DFT results

We ran DFT-PBE on rhombohedral ScGa3O6 (space group R-3) (remark: doubtful: it includes the strain energy of another functional's geometry) and found that its energy of mixing from Ga2O3 and Sc2O3 in the R-3 structure is 19.76 meV/atom.
When hafnium-site tin (Sn_Hf) in t-hafnium oxide (on 1 of 8 sublattice sites) is calculated with revPBE, the calculated widest gap near the Fermi level is 4.365 eV and the calculated gap between filled and empty levels is 4.365 eV. Experiment gives undoped HfO2 (phase not stated) a band gap of 5.8 eV (approximate value).
We ran DFT-r2SCAN on a neutral carbon interstitial defect (C_i) in δ-molybdenum mononitride (space group P6_3mc) (32-atom simulation cell, Mo-rich chemical potentials) (remark: doubtful: it includes the strain energy of another functional's geometry) and found that its defect formation energy is 3.6 eV.
When neutral antisite molybdenum on the hafnium sublattice (Mo_Hf) (6-fold site) in trigonal HfMoN2 (space group P3) (calculated in a cell of 36 atoms) is calculated with DFT-PBEsol, the density of states within about 0.4 eV of the Fermi level is 0.304 states/eV per atom.